First-principles data

crystal  system  method  remark  shortest nonbonded distance from Cl of the adsorbed species to H of the substrate surface [angstrom]  largest change in Si-Cl bond length on adsorption [angstrom]
SiCl4/θ-TaN(0001) with a full monolayer of NH on the next-layer N positions  adsorbed as the whole molecule, 1.12 per square nanometre  r2SCAN+rVV10  an idealized termination  2.76  0.001